| compound | case | functional | remark | log10 of the rate constant from the adsorbed state in s⁻¹ at 250 °C |
|---|---|---|---|---|
| β-Si3N4(0001) surface terminated with 6.0 OH nm⁻² and 6.0 NH nm⁻² | reaction O-H* + Ru(PhEt)(Et-chd) → O-Ru(Et-chd)(PhEt·H)* (Ru(PhEt)(Et-chd) = (1-ethyl-1,4-cyclohexadiene)(ethylbenzene)ruthenium), 1.50 nm² periodic slab, gas held at 10 Pa | transition-state theory on ωB97M-V//r2SCAN+rVV10 | r2SCAN+rVV10 missed its lab check on sticking probabilities; a lower path may exist; the slab has a lower form; with estimated vibrations | -2.8 |
| amorphous Al2O3 with 7.2 OH per nm² | reaction [C11H19O2]* + Mo(CO)6 → [C11H19O2]Mo(CO)5* + CO at a full inhibitor layer of 2,2,6,6-tetramethyl-3,5-heptanedione (enol) (bound by Hthd + OH* → C11H19O2* + H2O; 1.8 per nm²), less one molecule per cell,, 1.11 nm² cell, gas at 10 Pa | transition-state theory on HSE06-D3(BJ)//r2SCAN+rVV10 | not checked against measurements; one patch of a glass that a learned potential made; the slab has a lower form; with estimated vibrations | -6.0 |
| OH-terminated amorphous SiO2 (4.1 OH nm⁻²) | reaction O-[C4H12NSi]* + Hf(MeCp)2Me(OMe) → O-Hf(MeCp)2(OMe)* + [C4H12NSi]Me (Hf(MeCp)2Me(OMe) = methoxo(methyl)bis(methylcyclopentadienyl)hafnium) at a full inhibitor layer of bis(dimethylamino)dimethylsilane (bound by SiMe2(NMe2)2 + H* → SiC4H12N* + C2H7N; 2.1 per nm²), less one molecule per cell,, 1.45 nm² periodic slab, gas held at 10 Pa | transition-state theory on ωB97M-V//r2SCAN+rVV10 | not checked against measurements; a higher saddle may lie on the way; from a constrained structure, not a true saddle; one patch of a glass that a learned potential made; the reference layer relaxed to a lower form; the slab has a lower form; with estimated vibrations | -17.1 |
| bare Ru(0001) | reaction HfCl4 → HfCl3* + Cl* at a full inhibitor layer of HCOOH (bound by HCOOH → CHO2* + ½ H2; 7.6 per nm²), less one molecule per cell,, 1.57 nm² cell, gas at 10 Pa | transition-state theory on rev-vdW-DF2//r2SCAN+rVV10 | not checked against measurements; a lower path may exist; from a constrained structure, not a true saddle; the inhibitors move aside, over an unknown barrier; the top may be a constrained point on the way into the layer; with estimated vibrations | -4.2 |